When CaCO3 in P321 is calculated with HSE, the magnetization M is 0.00 μB/atom. We ran r2SCAN+U+rVV10 on FeNiBr4 in No. 4 and found that its magnetization M is 0.00 μB/atom. When UAsN in No. 129 is calculated with r2SCAN+rVV10 (remark: the magnetic order is undecided), the magnetization M is 0.59 μB/atom. When Zn2Fe5P in No. 140 is calculated with r²SCAN, the magnetization M is 1.64 μB/atom. We ran r²SCAN on BeNi4Sc in No. 65 and found that its magnetization M is 0.00 μB/atom. We ran GGA-PBE on Cu4Ti3 in No. 139 and found that its magnetization M is 0.00 μB/atom. When Pt2K3RbC4 in No. 164 is calculated with r2SCAN+rVV10, the magnetization M is 0.00 μB/atom. We ran GGA-PBE on Zr4FeOsB4 in Pmm2 and found that its magnetization M is 0.03 μB/atom. We ran GGA-PBE on TaRh3H in Pm-3m and found that its magnetization M is 0.00 μB/atom. We ran r²SCAN on TiLi2N2 in No. 137 and found that its magnetization M is 0.00 μB/atom. When LuY2P3 in P-3m1 is calculated with GGA-PBE, the magnetization M is 0.00 μB/atom. We ran r2SCAN+rVV10 on AcTh2PS4 in I4/mcm and found that its magnetization M is 0.00 μB/atom. We ran r2SCAN+U on UMnHg2O6 in No. 14 (remark: the magnetic order is undecided) and found that its magnetization M is 0.50 μB/atom. When CuAgLiO2 in No. 12 is calculated with r²SCAN, the magnetization M is 0.00 μB/atom. When CoNaN in No. 14 is calculated with r²SCAN, the magnetization M is 0.00 μB/atom. We ran r2SCAN+U on V3O4 in No. 141 and found that its magnetization M is 0.00 μB/atom. We ran GGA-PBE on YCuS2 in Pnma and found that its magnetization M is 0.00 μB/atom. We ran r2SCANh on Ti3KCl6 in No. 162 and found that its magnetization M is 0.00 μB/atom. We ran r²SCAN on Sn2InCo3 in No. 191 and found that its magnetization M is 0.00 μB/atom. When HgSr4O5 in No. 5 is calculated with r²SCAN, the magnetization M is 0.00 μB/atom. We ran HSE on TiLaCsO4 in No. 4 and found that its magnetization M is 0.00 μB/atom. When Fe2Se3 in Cmcm is calculated with r²SCAN, the magnetization M is 0.00 μB/atom. We ran GGA-PBE on LaMgPtSn in F-43m and found that its magnetization M is 0.00 μB/atom. We ran r2SCANh on TlInS2 in Cm and found that its magnetization M is 0.00 μB/atom. When Th3PN3 in P63mc is calculated with GGA-PBE, the magnetization M is 0.00 μB/atom. When Ba3(AsO4)2 in R-3m is calculated with GGA-PBEsol, the magnetization M is 0.00 μB/atom. We ran r²SCAN on YBa2F7 in No. 2 and found that its magnetization M is 0.00 μB/atom. When Be4CN4 in No. 63 is calculated with GGA-PBE, the magnetization M is 0.00 μB/atom. We ran GGA-PBE on NbBaCsSe4 in No. 11 and found that its magnetization M is 0.00 μB/atom. We ran r2SCAN+rVV10 on Ru4CaP4 in No. 65 and found that its magnetization M is 0.00 μB/atom. When vacancy-ordered double perovskite cesium tellurium iodide is calculated with HSEsol, the magnetization M is 0.00 μB/atom. When baddeleyite titanium dioxide is calculated with r2SCANh, the magnetization M is 0.00 μB/atom.